AgZnInF6 (P-31c)
functional: r2SCAN
high-frequency dielectric constant: 2.42
vibrational part of the static dielectric constant: 4.05
refractive index: 1.56
optical birefringence: 0.043
normal-incidence reflectance below the band gap: 0.047
high-frequency polarizability α_∞: 10.1 Å³ per formula unit

Na2BeSiO4 (P21/c)
functional: r2SCAN
high-frequency dielectric constant: 2.49
vibrational part of the static dielectric constant: 4.04
refractive index: 1.58
optical birefringence: 0.011
normal-incidence reflectance below the band gap: 0.050
high-frequency polarizability α_∞: 6.80 Å³ per formula unit

Mn2OF3 (Imma)
functional: HSE06
high-frequency dielectric constant: 4.11
refractive index: 2.03
optical birefringence: 0.524
normal-incidence reflectance below the band gap: 0.115
high-frequency polarizability α_∞: 8.70 Å³ per formula unit

Na2CdCl4 (Pbam)
functional: HSE06
high-frequency dielectric constant: 2.75
refractive index: 1.66
optical birefringence: 0.040
normal-incidence reflectance below the band gap: 0.061
high-frequency polarizability α_∞: 14.5 Å³ per formula unit

Ba2ZnS3 (Pnma)
functional: HSE06
high-frequency dielectric constant: 4.82
refractive index: 2.20
optical birefringence: 0.030
normal-incidence reflectance below the band gap: 0.140
high-frequency polarizability α_∞: 21.2 Å³ per formula unit

lithium formate monohydrate (CH3LiO3)
functional: HSE06
high-frequency dielectric constant: 2.13
refractive index: 1.46
optical birefringence: 0.155
normal-incidence reflectance below the band gap: 0.035
high-frequency polarizability α_∞: 4.80 Å³ per formula unit

Lu2Ge2O7 (P41212)
functional: r2SCAN
high-frequency dielectric constant: 3.57
vibrational part of the static dielectric constant: 7.21
refractive index: 1.89
optical birefringence: 0.010
normal-incidence reflectance below the band gap: 0.095
high-frequency polarizability α_∞: 15.2 Å³ per formula unit

KCuZrS3 (Cmcm)
functional: HSE06
high-frequency dielectric constant: 6.29
refractive index: 2.51
optical birefringence: 0.721
normal-incidence reflectance below the band gap: 0.185
high-frequency polarizability α_∞: 19.8 Å³ per formula unit